Simulation summary

crystal	symmetry	expt.	theory	remark	result
HgO	P4$_{1}$22, no. 91	HgO (montroydite (red, orthorhombic), Pnma): formation enthalpy = -90.83 kJ/mol (298.15 K)	r2SCAN+D4	-	E$_{form}$ -0.35 eV/atom
Cs$_{2}$Cu$_{3}$HfF$_{12}$	R-3m, no. 166	-	r²SCAN	-	cell volume per atom 16.8 Å³ per atom
Ba$_{2}$PdO$_{4}$	I4/mmm, no. 139	-	r²SCAN	the magnetic order is undecided	net magnetization 0.02 Bohr magnetons per atom
Be$_{2}$MnF$_{6}$	I-42m, no. 121	-	GGA-PBE	-	E$_{form}$ -2.90 eV/atom